Computed values

We ran GGA-PBEsol on CaRh2B2N [I4/mmm] and found that its ξ$_{clean}$ is 4035 nm, its λ⟨ω²⟩ is 655 meV², its clean-limit London penetration depth is 48 nm and its logarithmic average phonon frequency ω$_{log}$ is 27.4 meV. When LuMg$_2$ Laves phase is calculated with GGA-PBEsol, the ξ$_{clean}$ is 3428 nm, the λ⟨ω²⟩ is 90 meV², the clean-limit London penetration depth is 61 nm and the logarithmic average phonon frequency ω$_{log}$ is 10.5 meV.